First-principles data

clean Si(001)-2×1, band of the antisymmetric Si-Cl stretch of Cl bonded to Si (one mode per cell) at the reacting site after the step SiH2Cl2(g) → SiHCl2* + H* (at the two atoms of one dimer (bare Si and bare Ge)), 2.4 nm² cell by GGA-PBEsol (remark: the product may have lower forms) => harmonic wavenumber 560 cm-1